Computed values

Compound & Symmetry & Theory & Remark & Maximum zone-center phonon frequency (no LO-TO splitting) [cm-1] \\
\hline
Hf$_3$Ba$_4$O$_{10}$ & I4/mmm, No. 139 & HSE06 & without LO-TO splitting & 714 \\